{"compound": "PdNiGe", "space_group": "P4/nmm", "method": "DFT-PBEsol", "density of states within about 0.4 eV of the Fermi level [states/eV per atom]": 0.225}